Calculated properties

BaCrO3 (Pnma); r2SCAN (remark: the magnetic order is undecided); total magnetic moment per atom: 0.4 Bohr magnetons per atom
CuP15 (P21/c, no. 14); r2SCAN; total magnetic moment per atom: 0.0 Bohr magnetons per atom
K4Mg25 (I-43m, no. 217), face: (1 0 0); a learned potential, on slabs that it relaxed and DFT didn't; Wulff-averaged surface energy from slabs optimized by a machine learning interatomic potential without DFT relaxation: 0.46 J/m2; surface area share of the dominant form in the equilibrium morphology (slabs relaxed by ML potential, not DFT): 32 %; flatness of the Wulff polyhedron based on surface slabs relaxed only with a machine-learned force field: 1; elongation of the Wulff construction from slabs optimized with a machine learning interatomic potential but not with DFT: 1; equilibrium morphology sphericity (slabs optimised by ML potential, not by DFT): 0.97; area fraction of {100} facets in the Wulff shape (MLIP-relaxed slabs, no DFT relaxation): 32 %
SrO(310) surface (Pm-3m, no. 221); r2SCAN (remark: perhaps lowered by a distortion); surface energy γ: 0.7 J/m2
Ti5CuSb3 (P63/mcm, no. 193); r2SCAN; total magnetic moment per atom: 0.0 Bohr magnetons per atom
ordered K0.5Li0.5Ge2SiP3 (Pm, no. 6); r2SCAN; total magnetic moment per atom: 0.0 Bohr magnetons per atom
LaCuTe2 (R-3m, no. 166); r²SCAN+rVV10; V/N: 40 Å^3/atom
Cu2MgSnTe4(101) surface (I-42m, no. 121); r²SCAN+rVV10; surface energy γ: 0.5 J/m2
ZrTiSi (I4/mmm); PBEsol; G-modulus: 70 GPa; Young's modulus: 180 GPa
AgGaSi3H2Cl3 (P-1, no. 2); a search for surface states (r²SCAN); calculated portion of the bandgap spanned by surface states: 0.00 eV; calculated extent of occupied surface states into the band gap: 0.00 eV; calculated intrusion of empty surface bands into the bulk gap: 0.00 eV
KSr3Ir2Ta2O12 (Pn-3, no. 201); r2SCAN; V/N: 13 Å^3/atom
ScHfCo6B4(120) surface (Pmmm, no. 47); r2SCAN; surface energy γ: 2.7 J/m2
K6CdAs2Se (R-3m, no. 166); r²SCAN+rVV10; G-modulus: 8 GPa; Young's modulus: 22 GPa
Sr5O2(AsO3)(AsO4) (P21, no. 4), (101) face; r2SCAN; surface energy γ: 0.6 J/m2
LiIrIn2 (Fm-3m, no. 225); r2SCAN; weighted surface energy γ̄ (Wulff shape): 0.96 J/m2; flatness of the crystal's equilibrium form: 1; elongation of the equilibrium morphology: 1; sphericity (Wulff construction): 0.95; E_f of a 5 nm nanoparticle: -0.276 eV per atom
Mn(SeO3)2 (P21/c); HSE06; V/N: 14 Å^3/atom
MgGaBr3 (Pnma, no. 62); r2SCAN; calculated density: 3.85 g/cm3; energy relative to competing phases: 57 meV atom⁻¹; cohesive energy: 2.94 eV per atom
BeAl4B2O10 (P21/c), compare: mixture; RPBE against the same mixture; ΔE_RPBE vs. competing-phase mixture: 89 meV atom⁻¹
Sr3Al(BO3)3 (R-3, no. 148); r2SCAN; total magnetic moment per atom: 0.0 Bohr magnetons per atom
Na6(CO3)2S (P-1); r2SCAN; calculated density: 2.15 g/cm3; cohesive energy: 4.43 eV per atom
Fe3Te4 (I-42m, no. 121); r2SCAN; calculated density: 5.42 g/cm3; energy relative to competing phases: 132 meV atom⁻¹; cohesive energy: 3.28 eV per atom
In2WO4 (P212121, no. 19); HSE06; calculated direct band gap: 2.76 eV
Nb2S5 (P321); the RPA on parting layers (on PBEsol's orbitals, with r²SCAN+D4's spacing and relaxation); RPA exfoliation energy: 13.7 meV Å⁻²
K2La8O8Te5 (I4/mmm, no. 139); r2SCAN; K_0: 54 GPa